Simulation summary

| Crystal | Symmetry | Method | Remark | Ionization potential (semilocal DFT) [eV] | Semilocal electron affinity χ = E_vac − EC [eV] |
|---|---|---|---|---|---|
| monoclinic NaAlTe₃(100) slab | No. 14 | r2SCAN+rVV10 | about 0.5 eV more on a face of like energy | 4.58 | 3.52 |